DFT results

Compound & Method & Average volume per atom [Å^3/atom] \\
\hline
sulvanite-type copper vanadium telluride & AM05 & 25.4 \\